Calculated properties

Within r²SCAN, an O atom (neighbours Zn at 1.83 Å (which has 2 O), Zn at 1.92 Å (4 O), Zn at 2.00 Å (4 O), Zn at 2.48 Å (4 O); 4.19 Å from the defect) at an O vacancy holding one H (charge 0; as H on metal; the missing O was bonded to 2 Ga and 1 Zn; nearest metals Ga at 1.8 Å, Zn at 2.0 Å, Ga at 2.4 Å, Zn at 2.5 Å and Zn at 3.1 Å) in amorphous mixed oxide of indium, gallium and zinc in the atomic proportions 1:3:6 (remark: not checked against measurements; a learned potential made the glass; it may ionize in a larger cell; this form is never the stable one in HSE06) is found to have an oxygen-17 isotropic hyperfine coupling (HFC) of -56.3 MHz, a ¹⁷O hyperfine coupling A_xx (smallest-magnitude principal value) of -45.3 MHz, a principal value of A(¹⁷O) with the second-largest magnitude of -45.7 MHz and a principal ¹⁷O hyperfine coupling constant of largest magnitude of -78.0 MHz.
Within r²SCAN, an O atom (neighbours Ga at 1.84 Å (which has 4 O), Ga at 1.86 Å (3 O), Ga at 2.13 Å (5 O); 3.26 Å from the defect) at an O vacancy (charge +1; the missing O was bonded to 2 Ga; nearest metals Ga at 1.8 Å, Ga at 1.9 Å, Ga at 2.6 Å, Ga at 3.6 Å and Ga at 3.6 Å) in glassy Ga₂O₃ (remark: not checked against measurements; a learned potential made the glass; the structure isn't a minimum in HSE06; this form is never the stable one in HSE06) is found to have an oxygen-17 isotropic hyperfine coupling (HFC) of -17.7 MHz, a ¹⁷O hyperfine coupling A_xx (smallest-magnitude principal value) of -10.0 MHz, a principal value of A(¹⁷O) with the second-largest magnitude of -10.3 MHz and a principal ¹⁷O hyperfine coupling constant of largest magnitude of -32.9 MHz.
An O atom (neighbours In at 2.05 Å (which has 5 O), In at 2.05 Å (4 O), In at 2.19 Å (6 O); 3.08 Å from the defect) at an O vacancy holding one H (charge 0; as H on metal; the missing O was bonded to 2 In and 1 Zn; nearest metals In at 1.9 Å, In at 2.3 Å, Zn at 2.4 Å, In at 3.2 Å and Zn at 3.3 Å) in InGaZnO₄ in a low-density amorphous state at 5.53 g/cm³ was studied in HSE06 on r²SCAN geometries (remark: not checked against measurements; a learned potential made the glass; this form is never the stable one in HSE06), where its oxygen-17 isotropic hyperfine coupling (HFC) equals -34.1 MHz, its ¹⁷O hyperfine coupling A_xx (smallest-magnitude principal value) equals -17.4 MHz, its principal value of A(¹⁷O) with the second-largest magnitude equals -18.5 MHz and its principal ¹⁷O hyperfine coupling constant of largest magnitude equals -66.3 MHz.
Within HSE06 on r²SCAN geometries, an O atom (neighbours Ga at 1.84 Å (which has 4 O), Ga at 1.84 Å (3 O), Ga at 2.03 Å (5 O); 3.23 Å from the defect) at an O vacancy holding one H (charge 0; as H on metal; the missing O was bonded to 2 Ga and 1 Zn; nearest metals Ga at 1.6 Å, Ga at 1.9 Å, Zn at 2.2 Å, Ga at 3.2 Å and Ga at 3.3 Å) in amorphous In-Ga-Zn oxide (In:Ga:Zn = 1:3:2) (remark: not checked against measurements; a learned potential made the glass; this form is never the stable one in HSE06) is found to have an oxygen-17 isotropic hyperfine coupling (HFC) of -52.0 MHz, a ¹⁷O hyperfine coupling A_xx (smallest-magnitude principal value) of -42.7 MHz, a principal value of A(¹⁷O) with the second-largest magnitude of -43.0 MHz and a principal ¹⁷O hyperfine coupling constant of largest magnitude of -70.4 MHz.
An O atom (neighbours Ga at 1.86 Å (which has 4 O), Ga at 1.87 Å (4 O), Zn at 2.01 Å (4 O); 2.56 Å from the defect) at interstitial H (charge 0; as H on metal; nearest metals Zn at 1.7 Å, Zn at 2.0 Å, Ga at 3.0 Å, Ga at 3.1 Å and Ga at 3.1 Å) in a-GaZnO (Ga:Zn = 1:1) was studied in LAK on r²SCAN geometries (remark: a learned potential made the glass; this form is never the stable one in HSE06), where its oxygen-17 isotropic hyperfine coupling (HFC) equals -55.7 MHz, its ¹⁷O hyperfine coupling A_xx (smallest-magnitude principal value) equals -40.2 MHz, its principal value of A(¹⁷O) with the second-largest magnitude equals -40.2 MHz and its principal ¹⁷O hyperfine coupling constant of largest magnitude equals -86.8 MHz.
Within r²SCAN, an O atom (neighbours Ga at 1.86 Å (which has 4 O), Zn at 1.99 Å (4 O), Zn at 2.08 Å (4 O), Zn at 2.15 Å (3 O); 3.47 Å from the defect) at an O vacancy (charge +1; the missing O was bonded to 4 Zn; nearest metals Zn at 1.8 Å, Zn at 2.4 Å, Zn at 2.5 Å, Zn at 2.5 Å and Ga at 3.2 Å) in a-GaZnO (Ga:Zn = 1:2) (remark: not checked against measurements; a learned potential made the glass; this form is never the stable one in HSE06) is found to have an oxygen-17 isotropic hyperfine coupling (HFC) of -63.1 MHz, a ¹⁷O hyperfine coupling A_xx (smallest-magnitude principal value) of -57.1 MHz, a principal value of A(¹⁷O) with the second-largest magnitude of -57.2 MHz and a principal ¹⁷O hyperfine coupling constant of largest magnitude of -75.1 MHz.
An O atom (neighbours Ga at 1.80 Å (which has 4 O), Zn at 1.89 Å (3 O), Zn at 2.05 Å (4 O); 2.66 Å from the defect) at an O vacancy holding two H (charge +1; as two H on metals; the missing O was bonded to 2 In, 1 Ga and 1 Zn; nearest metals In at 2.1 Å, In at 2.1 Å, Ga at 2.3 Å, Zn at 2.8 Å and Ga at 3.3 Å) in amorphous mixed oxide of indium, gallium and zinc in the atomic proportions 3:1:2 was studied in LAK on r²SCAN geometries (remark: a learned potential made the glass; this form is never the stable one in HSE06), where its oxygen-17 isotropic hyperfine coupling (HFC) equals -23.9 MHz, its ¹⁷O hyperfine coupling A_xx (smallest-magnitude principal value) equals -6.8 MHz, its principal value of A(¹⁷O) with the second-largest magnitude equals -6.9 MHz and its principal ¹⁷O hyperfine coupling constant of largest magnitude equals -57.9 MHz.
Within HSE06 on r²SCAN geometries, an O atom (neighbours Ga at 1.83 Å (which has 4 O), Ga at 1.86 Å (4 O); H at 2.22 Å; 2.22 Å from the defect) at interstitial H (charge 0; as H on metal; nearest metals Zn at 1.7 Å, Ga at 2.1 Å, Ga at 2.6 Å, Ga at 2.7 Å and Ga at 3.1 Å) in amorphous mixed oxide of indium, gallium and zinc in the atomic proportions 1:4:1 (remark: a learned potential made the glass; this form is never the stable one in HSE06) is found to have an oxygen-17 isotropic hyperfine coupling (HFC) of -29.5 MHz, a ¹⁷O hyperfine coupling A_xx (smallest-magnitude principal value) of -14.4 MHz, a principal value of A(¹⁷O) with the second-largest magnitude of -14.7 MHz and a principal ¹⁷O hyperfine coupling constant of largest magnitude of -59.4 MHz.
Within HSE06 on r²SCAN geometries, an O atom (neighbours Zn at 1.83 Å (which has 3 O), Zn at 1.89 Å (4 O), Zn at 1.94 Å (4 O), Zn at 2.25 Å (5 O); 2.66 Å from the defect) at interstitial H (charge 0; as H on metal; nearest metals Zn at 1.7 Å, Zn at 1.8 Å, Zn at 3.0 Å, Zn at 3.1 Å and Zn at 3.3 Å) in amorphous Ga-Zn oxide (Ga:Zn = 1:5) (remark: a learned potential made the glass; this form is never the stable one in HSE06) is found to have an oxygen-17 isotropic hyperfine coupling (HFC) of -12.5 MHz, a ¹⁷O hyperfine coupling A_xx (smallest-magnitude principal value) of 15.6 MHz, a principal value of A(¹⁷O) with the second-largest magnitude of 15.9 MHz and a principal ¹⁷O hyperfine coupling constant of largest magnitude of -69.1 MHz.
An O atom (neighbours In at 2.01 Å (which has 4 O), In at 2.13 Å (6 O), In at 2.23 Å (6 O); 2.6 Å from the defect) at an O vacancy (charge +1; the missing O was bonded to 4 In; nearest metals In at 2.2 Å, In at 2.3 Å, In at 2.3 Å, In at 2.4 Å and In at 3.6 Å) in amorphous In-Ga oxide (In:Ga = 3:1) was studied in r²SCAN (remark: not checked against measurements; a learned potential made the glass; it may ionize in a larger cell; this form is never the stable one in HSE06), where its oxygen-17 isotropic hyperfine coupling (HFC) equals -40.6 MHz, its ¹⁷O hyperfine coupling A_xx (smallest-magnitude principal value) equals -33.2 MHz, its principal value of A(¹⁷O) with the second-largest magnitude equals -33.9 MHz and its principal ¹⁷O hyperfine coupling constant of largest magnitude equals -54.8 MHz.
An O atom (neighbours Ga at 1.89 Å (which has 4 O), Zn at 2.01 Å (5 O), Zn at 2.12 Å (5 O), In at 2.27 Å (6 O); 2.49 Å from the defect) at interstitial H (charge 0; as H on metal; nearest metals Zn at 1.7 Å, Zn at 2.3 Å, In at 2.7 Å, Ga at 2.7 Å and Zn at 3.0 Å) in amorphous mixed oxide of indium, gallium and zinc in the atomic proportions 1:1:2 was studied in LAK on r²SCAN geometries (remark: a learned potential made the glass; this form is never the stable one in HSE06), where its oxygen-17 isotropic hyperfine coupling (HFC) equals -32.5 MHz, its ¹⁷O hyperfine coupling A_xx (smallest-magnitude principal value) equals -19.2 MHz, its principal value of A(¹⁷O) with the second-largest magnitude equals -19.4 MHz and its principal ¹⁷O hyperfine coupling constant of largest magnitude equals -58.8 MHz.
Within r²SCAN, an O atom (neighbours Zn at 1.95 Å (which has 3 O), Zn at 1.96 Å (4 O), In at 2.18 Å (4 O); 2.54 Å from the defect) at an O vacancy (charge +1; the missing O was bonded to 1 In and 2 Zn; nearest metals Zn at 1.5 Å, In at 2.0 Å, Zn at 2.6 Å, Zn at 3.3 Å and Zn at 3.4 Å) in amorphous mixed oxide of indium, gallium and zinc in the atomic proportions 2:1:3 (remark: not checked against measurements; a learned potential made the glass; it may ionize in a larger cell; this form is never the stable one in HSE06) is found to have an oxygen-17 isotropic hyperfine coupling (HFC) of -114 MHz, a ¹⁷O hyperfine coupling A_xx (smallest-magnitude principal value) of -94.0 MHz, a principal value of A(¹⁷O) with the second-largest magnitude of -94.0 MHz and a principal ¹⁷O hyperfine coupling constant of largest magnitude of -154 MHz.